Calculated properties

crystal & space group & functional & K0 [GPa] \\
\hline
La2Y2PtCu3 & Pmm2 & MACE-MPA-0 (machine-learned potential) & 59 \\
ZnCd5S5Se & P2 & Stillinger-Weber (force field) & 62 \\